orthorhombic cobalt monoboride (CoB) (Cmcm), (010) surface by r²SCAN → E_vac − EF 4.73 eV
tetragonal Cr3Ir2Au2 (I4/mmm), (001) surface by GGA-PBEsol → E_vac − EF 4.62 eV